First-principles data

compound & space group & case & measured & theory & remark & result \\
\hline
LiBS2 & I-42d, No. 122 & - & - & PBE & - & energy of formation -0.81 eV per atom \\
(0001) ScCd3 surface & P63/mmc, No. 194 & film 9.6 angstroms in thickness & - & r²SCAN & - & work function 3.97 eV \\
TaSi5C6 & P3m1, No. 156 & neutral Si-on-Ta antisite, pure-element reservoirs, 48-atom supercell & - & vdW-DF2 & doubtful: it includes the strain energy of another functional's geometry & defect formation energy -0.56 eV \\
LiInTi2O6 & R3, No. 146 & neutral Ti vacancy (site 1 of 2), simulation box of 40 atoms & - & BLYP & - & net spin moment of the cell 4 μB; largest spin moment on one atom 0.655 μB \\
(11-20) CaMn2PAs surface & P3m1, No. 156 & film 7.5 angstroms in thickness & - & r²SCAN & - & density of states within about 0.2 eV of the Fermi level 0.578 states/eV per atom; spin polarisation near the Fermi level -0.59 %; largest spin moment on one atom 3.044 μB \\
In2SbBi & - & (11-20)-oriented slab, ~7 Å slab cut parallel to the {110} planes of the cubic parent structure & - & PBE & - & lattice constant a 8.261 Å; lattice constant b 8.262 Å; mean distance to the nearest neighbour 2.896 Å; height between the outermost atoms 5.408 Å \\
Pt3Au2Cu & C2/m & (100) surface, 12.9 Å film & - & BLYP & doubtful: it includes the strain energy of another functional's geometry & surface energy 1.04 J/m² \\
beta-Mn2V2O7 & C2/m, No. 12 & substitutional Cu on the Mn site, sublattice concentration 1/6 & - & PBE & not the ground state & lattice constant a 7.110 Å; lattice constant b 8.425 Å; lattice constant c 5.095 Å; mean distance from the doped site to its 6 nearest neighbours 2.313 Å; change in volume per atom 3.853 % \\
TiCrN2 & P4/mmm & neutral N vacancy (next to 2 Cr and 4 Ti), 32-atom cell & - & PBE & - & density of states within about 0.4 eV of the Fermi level 0.446 states/eV per atom; spin polarisation near the Fermi level 11.92 %; net spin moment of the cell 20.32 μB; largest spin moment on one atom 2.187 μB \\
SnGe2SeTe2 & P3m1 & (11-20) surface, 8.4 Å film & - & PBE & - & electron affinity 3.84 eV \\
brookite (TiO2) & - & (0 1 0) slab, film 9.3 angstroms in thickness & TiO2 (phase not stated): electron affinity = 4.2 eV (approximate, solar cell photoanode) & HSE06 & - & electron affinity 4.83 eV \\
WMoSSe3 & Cm & sheet, 1 layer & - & r²SCAN+D3(BJ) & doubtful & electron affinity 3.78 eV \\